Calculated properties

Compound & System & Method & Remark & Result \\
\hline
gas-phase reaction Al(C2H5)2(hfac) → AlH(C2H5)(hfac) + C2H4 & hfac: hexafluoroacetylacetonate & transition-state theory on ωB97M(2)//PBE0-D3(BJ) with Lindemann falloff & the same calculation in ωB97M-V missed its lab check on main-group rates & common logarithm of the gas-phase rate coefficient in s⁻¹ at 300 °C, N2 pressure 100 Pa -7.3 \\
TiO2 with an amorphous structure & reaction Ti-O + NH3 → Ti-NH2 + H-O of one molecule with one Ti-O bond, for one representative 1.92 Å Ti–O bond, attacked Ti coordinated by 6 O, leaving O by 3 Ti, at 97° and 155° to the breaking bond & transition-state theory on r²SCAN+rVV10 & not checked against measurements; a learned potential made the glass; other bonds change too; the search is unsure in glasses with a metal; the attacked bond doesn't fully break; no tunnelling or back reaction & base-10 logarithm of the unimolecular rate constant in s⁻¹ for reaction of the pre-reactive complex at 400 °C 10.5; log10(r/s⁻¹) for the per-bond rate r at 400 °C and an equilibrium gas pressure of 1 bar -11.1; base-10 logarithm of the unimolecular rate constant in s⁻¹ for reaction of the pre-reactive complex at 900 °C 11.8; log10(r/s⁻¹) for the per-bond rate r at 900 °C and an equilibrium gas pressure of 1 bar -4.4 \\
diffusion of subsurface C toward the Al/Sc-terminated Al3Sc(111) surface & 1.1 C atoms/nm², from the lowest-energy site at a depth of 2.15–4.3 Å to the lowest-energy site within 2.15 Å below the surface & r²SCAN+rVV10 + harmonic transition-state theory on rescaled rev-vdW-DF2 geometries and vibrations & not checked against measurements; run without spin, though it may be magnetic & log₁₀ rate constant (s⁻¹) at 200 °C -6.6; log₁₀ rate constant (s⁻¹) at 300 °C -3.1; log₁₀ rate constant (s⁻¹) at 400 °C -0.7 \\
hydrogen ingress at the (110) face of copper & hydrogen coverage 1.8 nm⁻², from the most favorable site at most 2.15 Å beneath the surface to the most favorable one 2.15–4.3 Å beneath it, neglecting quantum tunneling & rev-vdW-DF2 + harmonic transition-state theory & - & log₁₀ rate constant (s⁻¹) at 200 °C 8.0; log₁₀ rate constant (s⁻¹) at 300 °C 8.9; log₁₀ rate constant (s⁻¹) at 400 °C 9.5 \\
phosphosilicate glass (P/Si molar ratio 0.125, simulated as Si32P4O74) & reaction P=O + NH3 → P(NH2)-OH of one molecule with one P=O bond, at one 1.45 Å bond picked for a low transition state and for a low product, with the attacked P bonded to 4 O, and the double bond's O to 1 P & transition-state theory on r²SCAN+rVV10 & not checked against measurements; the glass is a bond-switching model; other bonds change too; may be several orders of magnitude too high; includes the molecule's move from another atom, where it may react more easily; no tunnelling or back reaction & base-10 logarithm of the unimolecular rate constant in s⁻¹ for reaction of the pre-reactive complex at 25 °C -18.0 \\
gas-phase reaction Al(CH2CHCH2)I2 → AlHI2 + CH2CCH2 & - & transition-state theory on PBE0-D3(BJ) with Lindemann falloff & the same calculation in ωB97M-V missed its lab check on main-group rates; the saddle lies below the separated products & common logarithm of the gas-phase rate coefficient in s⁻¹ at 300 °C, N2 pressure 100 Pa -3.8 \\
Si27C18O45H54 supercell representing low-k OSG (SiCOH) with 2 terminal methyls per 3 Si & reaction Si-O + H2S → Si-SH + H-O of one molecule with one Si-O bond, attack on Si bonded to 4 O, cleaving one typical 1.62 Å bond to O that bridges 2 Si at 139° & transition-state theory on r²SCAN+rVV10 & not checked against measurements; the glass is a bond-switching model; may be several orders of magnitude too high; rough, as the saddle's unstable mode wasn't resolved; no tunnelling or back reaction & base-10 logarithm of the unimolecular rate constant in s⁻¹ for reaction of the pre-reactive complex at 25 °C -25.7; log10(r/s⁻¹) for the per-bond rate r at 25 °C and an equilibrium gas pressure of 1 bar -27.0 \\
inward diffusion of F at the Si-terminated tetragonal MoSi2(112) surface & 1.2 F atoms/nm², from its most stable site on the surface to that up to 2.15 Å deep & RPBE + harmonic transition-state theory on rescaled rev-vdW-DF2 geometries and vibrations & not checked against measurements; the saddle leads to a state with a displaced host atom & log₁₀ rate constant (s⁻¹) at 200 °C -42.5; log₁₀ rate constant (s⁻¹) at 300 °C -32.9; log₁₀ rate constant (s⁻¹) at 400 °C -26.2 \\
hydrogenated amorphous silicon carbonitride (SiCN:H) with 21% H (modelled as Si46N32C26H28) & reaction Si-N + H2O → Si-OH + H-N of one molecule with one Si-N bond, at one 1.81 Å bond picked as typical, with the attacked Si bonded to 3 N and 1 C, and the leaving N to 3 Si at angles of 113° and 121° to the bond & transition-state theory on r²SCAN+rVV10 & not checked against measurements; the glass is a bond-switching model; other bonds change too; this glass's gap and easiest reactions may be those of defects; may be several orders of magnitude too high; the highest of 2 saddles; rough, as the saddle's unstable mode wasn't resolved; no tunnelling or back reaction & base-10 logarithm of the unimolecular rate constant in s⁻¹ for reaction of the pre-reactive complex at 25 °C -19.9; log10(r/s⁻¹) for the per-bond rate r at 25 °C and an equilibrium gas pressure of 1 bar -22.8 \\
gas-phase reaction Al(N(CH3)2)Br2 → AlHBr2 + CH3NCH2 & - & transition-state theory on PBE0-D3(BJ) with Lindemann falloff & the same calculation in ωB97M-V missed its lab check on main-group rates; the saddle lies below the separated products & common logarithm of the gas-phase rate coefficient in s⁻¹ at 300 °C, N2 pressure 100 Pa -1.2 \\
gas-phase reaction SiH2Br2 → SiBr2 + H2 & - & transition-state theory on ωB97M-V//PBE0-D3(BJ) with Lindemann falloff & this method missed its lab check on main-group rates & common logarithm of the gas-phase rate coefficient in s⁻¹ at 300 °C, N2 pressure 100 Pa -13.2 \\
outward diffusion of C at the Si-terminated C54-TiSi2(111) surface & axes a < b < c, 1.5 C atoms/nm², from its most stable site 2.15 to 4.3 Å deep to that up to 2.15 Å deep & RPBE + harmonic transition-state theory on rescaled rev-vdW-DF2 geometries and vibrations & not checked against measurements; the clean surface is partly reconstructed & log₁₀ rate constant (s⁻¹) at 200 °C 8.4; log₁₀ rate constant (s⁻¹) at 300 °C 9.2; log₁₀ rate constant (s⁻¹) at 400 °C 9.8 \\